DFT-PBEsol gives an isolated sheet of arsenious sulfide a m_e* of 0.90 m_0. rev-vdW-DF2 predicts that GaAlSeS₂ in Cm has a m_e* of 0.60 m_0. GLLB-SC predicts that palladium(II) selenite in P2₁/m (remark: doubtful) has a m_e* of 3.92 m_0. PBE+D3(BJ) predicts that an isolated sheet of NbMoReS₆ in Cm (2 layers) has a m_e* of 0.79 m_0. DFT-PBE gives yttrium orthoniobate in P2/c a m_e* of 1.98 m_0. DFT (LDA) predicts that Hf₂GeSiO₈ in C2/m has a m_e* of 0.42 m_0. PBE+D3(BJ) gives a sheet of I-Cu2WS4 in I-42m (1 layer) a m_e* of 1.38 m_0. PBE+rVV10L gives Pb₂SSe in P3m1 a m_e* of 0.28 m_0. DFT-r2SCAN predicts that InGaAl2O6 in R3 has a m_e* of 0.32 m_0. DFT-PBEsol gives LuInTa₂O₈ in P2 a m_e* of 1.93 m_0. DFT-PBEsol gives Mg3ZnSn2Si2O12 in R3 a m_e* of 0.33 m_0. DFT-PBEsol predicts that BaSrZr₂O₆ in Imm2 has a m_e* of 0.66 m_0. WC predicts that TaPO₅ in P4/nmm has a m_e* of 0.86 m_0. DFT (LDA) gives GeSb₂SeTe₃ in R3m (remark: doubtful: the gap is so narrow that the bands may be inverted) a m_e* of 0.13 m_0. rev-vdW-DF2 gives an isolated sheet of WTeS in C2/m (1 layer) a m_e* of 0.61 m_0. DFT-PBEsol gives an isolated sheet of Pb₄SO₃ a m_e* of 0.40 m_0. WC gives MgZnSe₂ in P4̄m2 a m_e* of 0.14 m_0. PBE+D3(BJ) predicts that an isolated sheet of In₃GaTe₄ in Pm (2 layers) has a m_e* of 0.14 m_0. DFT (LDA) predicts that Mg₄ZnO₅ in Immm has a m_e* of 0.33 m_0. BLYP+D3 gives an isolated sheet of ZnPS₃ in C2/m (3 layers) a m_e* of 0.25 m_0. r2SCAN+D4 gives InGaSe₂ in P6₃mc a m_e* of 0.13 m_0. DFT (LDA) gives RbBSe₃ in P2₁/c (remark: doubtful) a m_e* of 0.88 m_0. optB88-vdW gives an isolated sheet of Hf₃ZrN₄Cl₄ in Cm (1 layer) a m_e* of 0.62 m_0. DFT (LDA) gives a sheet of Ga2SeS a m_e* of 0.18 m_0.